Calculated properties

We ran DFT-r2SCAN on Ba3NiZn2 (Pnma) and found that its states at the Fermi level is 0.88 per eV per atom.
We ran r²SCAN+U on FeIrK2O6 (Fm-3m, no. 225) and found that its colour CIELAB (L*) is 65, its colour CIELAB (a*) is -12, its colour CIELAB (b*) is 7 and its colour CIELAB (C*) is 14.